Cd4BeTe5 (I-4, tetragonal) | HSEsol | net moment: 0.00 μB/atom
TaWB (Cmcm) | DFT-r2SCAN | net moment: 0.00 μB/atom